First-principles data

1. CdSnAs2 (R-3m), (11-20) surface, 4.0 Å film: r2SCAN VBM depth below vacuum 5.39 eV
2. orthorhombic SnGeSi4(010) slab (Imm2, orthorhombic), H-terminated 18.0 Å slab: WC VBM depth below vacuum 4.08 eV
3. rhombohedral CdGeBr6 (R3, rhombohedral), atomically thin sheet, 3 layers thick: PBE+D3(BJ) (remark: doubtful) VBM depth below vacuum 6.87 eV
4. orthorhombic HfSiO4(010) slab (Cmmm, orthorhombic), film thickness 9.8 Å: PBE VBM depth below vacuum 6.76 eV
5. Ga4Te2SeS, sheet: r2SCAN (remark: doubtful) VBM depth below vacuum 5.12 eV
6. orthorhombic ordered Sn0.5Si0.5(100) slab (Pmma, orthorhombic), H-terminated 6.4 Å slab: LDA VBM depth below vacuum 4.13 eV
7. monoclinic MgTiO3(100) slab (C2/m, monoclinic), film thickness 12.7 Å: PBE VBM depth below vacuum 7.57 eV
8. tetragonal CdCl2 (P-4m2, tetragonal), atomically thin sheet, 2 layers thick: r2SCAN+rVV10 VBM depth below vacuum 8.21 eV
9. HfZrSe2S2, sheet: LAK VBM depth below vacuum 6.11 eV
10. rhombohedral In2S3(0001) slab (R-3c, rhombohedral), film thickness 5.9 Å: LDA VBM depth below vacuum 6.09 eV
11. NaO3Cl (P21/m), (001) surface, 18.7 Å film: PBE VBM depth below vacuum 6.74 eV
12. tetragonal HfO2(100) slab (P42/nmc, tetragonal), film thickness 9.0 Å: HSE06@PBE VBM depth below vacuum 6.25 eV
13. orthorhombic BaAg2TiSe4(001) slab (I222, orthorhombic), film thickness 8.4 Å: PBEsol VBM depth below vacuum 5.46 eV
14. α-NaN3(100) slab, film thickness 11.8 Å: optB86b-vdW VBM depth below vacuum 5.66 eV
15. high-temperature clinoenstatite (MgSiO3), (001) slab, film thickness 7.4 Å: PBEsol VBM depth below vacuum 5.94 eV
16. CaGa2Sb2 (R-3m), (11-20) surface, 8.7 Å film: PBE VBM depth below vacuum 3.92 eV